crystal; system; functional; remark; result
HNEtMe adsorbed on bare monoclinic ZrO2(-111); 0.75 intact molecules per nm²; RPBE-D3//r2SCAN+rVV10; -; E_ads (negative for stable adsorption) -1.41 eV
Si2H6* on Si-terminated TaSi2(10-12); -; RPBE//rev-vdW-DF2; "the same calculation in rev-vdW-DF2 missed its lab check; an adsorbate has partly split"; "adsorption energy (negative values indicate binding) -0.44 eV; E_f (vs. SiH4(g), H2(g)) -0.32 eV"